Calculated properties

r2SCAN on HSE06 geometries run on α-quartz SiO2, Li at an interstitial site paired with a Sn substitutional on Si, 0 charge state, S = 1/2, symmetry close to C1 finished: total spin population on the Li atoms = 0.00 electrons, total spin population on the O atoms = 0.53 electrons, total spin population on the Si atoms = 0.01 electrons, total spin population on the Sn atoms = 0.46 electrons